Calculated properties

We ran HSE06 on Cu$_{5}$InTe [P4/mmm] and found that its bulk elastic modulus is 88 GPa.
We ran PET-OMAD-S (machine-learned potential) on Hf$_{4}$InRh [P4/mmm] and found that its bulk elastic modulus is 115 GPa.
When Au$_{9}$LiPt$_{2}$ [P$\bar{3}$m1] is calculated with HSE06, the bulk elastic modulus is 146 GPa.
We ran PBEsol on Be$_{2}$STe$_{3}$Zn$_{2}$ [Pmm2] and found that its bulk elastic modulus is 61 GPa.
When As$_{2}$ScSi$_{2}$Zr [P4mm] is calculated with HSE06, the bulk elastic modulus is 108 GPa.
We ran PET-MAD-S 1.6 (machine-learned potential) on AgZn$_{2}$Zr$_{3}$ [P4/mmm] and found that its bulk elastic modulus is 106 GPa.
We ran PBEsol on Br$_{6}$CaLi$_{2}$Pb [R3] and found that its bulk elastic modulus is 22 GPa.
We ran PET-MAD-S 1.6 (machine-learned potential) on AlCl₆La [Fm-3m] and found that its bulk elastic modulus is 43 GPa.
When Ag$_{2}$GaSScSe$_{3}$ [P1] is calculated with SG4, the bulk elastic modulus is 35 GPa.
When Fe$_{2}$In$_{3}$ [P$\bar{3}$m1] is calculated with PET-OMat-S (machine-learned potential), the bulk elastic modulus is 69 GPa.
When Ti3TaNb2Mn3Ru3 [Cmm2] is calculated with PBEsol, the bulk elastic modulus is 236 GPa.
We ran MACE-MPA-0 (machine-learned potential) on SrLaAgSn [F-43m] and found that its bulk elastic modulus is 44 GPa.
We ran Stillinger-Weber (force field) on Hg$_{3}$Te$_{4}$Zn [Pm] and found that its bulk elastic modulus is 45 GPa.
We ran r2SCAN on Ca6Mg3Ag2Au [Cmmm] and found that its bulk elastic modulus is 33 GPa.
We ran PBEsol on Li2Al2S3Se [C2] and found that its bulk elastic modulus is 45 GPa.
When NiSn$_{2}$ [Pnnm] is calculated with PBEsol, the bulk elastic modulus is 77 GPa.
When N$_{4}$TaW$_{3}$ [Cmm2] is calculated with SevenNet-l3i5 (machine-learned potential), the bulk elastic modulus is 390 GPa.
We ran PBEsol on Zr2Pd2AlSb [I-42d] and found that its bulk elastic modulus is 131 GPa.
We ran SevenNet-0 (machine-learned potential) on CN$_{2}$NbV$_{2}$ [Amm2] and found that its bulk elastic modulus is 328 GPa.
We ran LDA on AlCuHg$_{2}$Te$_{4}$ [I$\bar{4}$2m] and found that its bulk elastic modulus is 61 GPa.
When LaPdSiSn$_{2}$ [I4mm] is calculated with PET-MAD-S 1.6 (machine-learned potential), the bulk elastic modulus is 78 GPa.
We ran PET-OMat-S (machine-learned potential) on CuGaHg$_{2}$SSe$_{3}$ [Cm] and found that its bulk elastic modulus is 51 GPa.
We ran BLYP on CaHgF4 [P4/mmm] and found that its bulk elastic modulus is 95 GPa.
When Cs$_{2}$NaNbSe$_{4}$ [I$\bar{4}$2m] is calculated with LDA, the bulk elastic modulus is 20 GPa.